1. Sn2HfZrO6 (P4/mmm): GGA-PBEsol volume 14 Å³/atom
2. CdCo2O3 (C2/m), +2% biaxial strain in the (001) plane: PBEsol+U largest spin moment on one atom 2.694 μB